Within r2SCAN+rVV10, monoclinic YSb₃S₆ (P2₁/m) is found to have a mean onsite force constant of the yttrium atoms of 125 N/m, a mean onsite force constant of the antimony atoms of 126 N/m and a mean onsite force constant of the sulfur atoms of 106 N/m.
Within r2SCAN+U, cubic Mn₃Cr₄CmO₁₂ (Im3̄) is found to have a mean onsite force constant of the manganese atoms of 298 N/m, a mean onsite force constant of the chromium atoms of 375 N/m, an average on-site force constant of Cm of 137 N/m and a mean onsite force constant of the oxygen atoms of 225 N/m.
hexagonal GaMnLa₃Se₇ (P6₃) was studied in r2SCAN+rVV10, where its mean onsite force constant of the lanthanum atoms equals 102 N/m, its mean onsite force constant of the manganese atoms equals 63 N/m, its mean onsite force constant of the gallium atoms equals 163 N/m and its mean onsite force constant of the selenium atoms equals 99 N/m.
Within DFT-r2SCAN, trigonal niobium subcarbide (P3̄m1) is found to have a mean onsite force constant of the niobium atoms of 260 N/m and a mean onsite force constant of the carbon atoms of 250 N/m.
Na2[B(OH)4]Cl (P4/nmm) was studied in DFT-r2SCAN, where its mean onsite force constant of the sodium atoms equals 47 N/m, its mean onsite force constant of the hydrogen atoms equals 284 N/m, its mean onsite force constant of the boron atoms equals 539 N/m, its mean onsite force constant of the oxygen atoms equals 470 N/m and its mean onsite force constant of the chlorine atoms equals 53 N/m.
Within DFT-r2SCAN, α-Zr₅Si₄ is found to have a mean onsite force constant of the zirconium atoms of 187 N/m and a mean onsite force constant of the silicon atoms of 162 N/m.
Within DFT-r2SCAN, tetragonal CsN3 (I4/mcm) is found to have a mean onsite force constant of the cesium atoms of 29 N/m and a mean onsite force constant of the nitrogen atoms of 662 N/m.
Within DFT-r2SCAN, rhombohedral Tl₆TeO₆ (R3̄) is found to have a mean onsite force constant of the thallium atoms of 52 N/m, a mean onsite force constant of the tellurium atoms of 597 N/m and a mean onsite force constant of the oxygen atoms of 146 N/m.